DFT results

CHCCHCC adsorbed on (110)-oriented, Al/Co-terminated CoAl after prior adsorption of 6.6 O atoms per nm², 0.91 nm² cell; rev-vdW-DF2 (remark: the layer rearranges into a higher form than its reference, and a lower one may exist); shortest C-Co distance (adsorbate C, surface Co): 1.86 Å; shortest C-Al distance (adsorbate C, surface Al): 2.04 Å; length of the longest C-C bond within the adsorbed species: 1.41 Å; d(C–H) in the adsorbate: 1.10 Å
CO adsorbed on Co(0001), with a full layer of H in fcc hollows, coverage 1.19 per nm², intact; rev-vdW-DF2; shortest adsorbate–surface C–Co distance: 1.97 Å